compound	space group	system	experimental value	method	remark	formation energy from the elements [eV/atom]
Ge3Si5	P3m1	-	-	PBE	-	0.03
GaInAsSb	I-4m2	-	-	PET-OMat-S (machine-learned potential)	-	-0.16
Mo2SbTe3	P3m1	-	-	PBE+D3(BJ)	-	0.16
PbGeSi2O8	Pm	-	-	PBEsol	doubtful: it includes the strain energy of another functional's geometry	-1.90
NiPd2CoGe4	Pm	-	-	LAK	doubtful: it includes the strain energy of another functional's geometry	-0.04
post-perovskite gallia	-	-	Ga2O3 (monoclinic, C2/m): formation enthalpy -1089.1 kJ/mol, or -2.2576 eV/atom (298 K)	WC	doubtful: it includes the strain energy of another functional's geometry	-1.68
Y2InSc2N5	R-3m	-	-	PET-OMat-S (machine-learned potential)	-	-1.41
AlNbO4	P-4m2	-	-	PBEsol	-	-2.72
Bi2SrTe4	-	2D slab	-	PET-OMat-S (machine-learned potential)	-	-0.63
TiZnCu2S4	I-42m	-	-	vdW-DF-cx	-	-0.91
TiSnS4	Cmmm	-	-	r2SCAN	-	-0.84
SnGeBi2Te5	Cm	-	-	PBE	doubtful: it includes the strain energy of another functional's geometry	-0.14
CoNiSi2Bi2	R3m	-	-	PBE	-	0.18
Ag2ClBr	Fd-3m	-	-	PBE	-	-0.41
Mn2YNbO6	Cc	-	-	PBE	-	-2.35
MoW3Se2Te6	Pm	-	-	PET-MAD-S 1.6 (machine-learned potential)	doubtful: it includes the strain energy of another functional's geometry	-0.25